DFT results

GGA-PBEsol gives BiSbSe3 in R3m (at 8 gigapascals) a density of states within about 0.2 eV of the Fermi energy of 0.240 states/eV per atom. DFT-LDA gives L1₁-ordered CuPt a density of states within about 0.2 eV of the Fermi energy of 0.431 states/eV per atom and a Fermi velocity averaged over the Fermi surface of 7.322 10⁵ m/s. SCAN predicts that Ga8SnGeO16 in P-1 (-3% biaxial strain parallel to (010), zero out-of-plane strain) (remark: doubtful) has a reciprocal of the direction-averaged inverse hole effective mass of 3.064 m0. GGA-PBEsol gives TiSiC2 in P63mc a reciprocal of the direction-averaged inverse hole effective mass of 0.545 m0. GGA-PBE predicts that Au4In3Sn in Pmm2 has a longest Sn–neighbour distance in the first coordination sphere of 3.161 Å. r2SCAN+rVV10 gives ZrPdS4 in P2/m a theoretical band gap of 0.31 eV. PET-OMat-S (machine-learned potential) gives LaLuAl2O6 in I-42m ((001)-plane biaxial strain: -1.5%) a volume of 10.4 Å3/atom. PET-OMat-S (machine-learned potential) gives a two-dimensional crystal of WS2 (+1.6% in-plane biaxial strain) (remark: without LO-TO splitting) a top zone-centre optical mode of 418 cm⁻¹. DFT-LDA predicts that Cr3SnO8 in C2/m (+0.75% biaxial strain in the (001) plane) has a net spin moment of 0.50 μ_B/atom. GGA-PBE predicts that CrTiCN in Cm has a volume of 9.4 Å3/atom. DFT-LDA predicts that Ag in Fm-3m has a Fermi velocity averaged over the Fermi surface of 14.31 10⁵ m/s and a total energy relative to the hexagonal close-packed (A3) phase of -6.52 meV/atom. PET-OMAD-S (machine-learned potential) gives CaCuP in P6_3/mmc (uniaxially strained by -1.5% along [0001]) a wavenumber of the lowest-lying optical phonon at the Brillouin zone centre (negative if imaginary) of 104.2 cm⁻¹. GFN1-xTB (tight binding) gives Mo2SSe3 in P-3m1 ((0001)-plane biaxial strain: +1.6%) (remark: doubtful: it relaxed to a cell whose proportions differ from the given one's by over 8%) a volume of 20.2 Å3/atom. GGA-PBEsol predicts that Hf3ZrO8 in Amm2 (+0.8% uniaxial strain along [100]) has a theoretical lowest direct bandgap of 4.373 eV. GGA-PBE predicts that TaNbO4 in Cmmm (at 2.5 gigapascals) has a density of states within about 0.2 eV of the Fermi energy of 0.501 states/eV per atom. SevenNet-0 (machine-learned potential) predicts that Nb3W3C2N4 in Cm has a formation enthalpy of -0.41 eV/atom.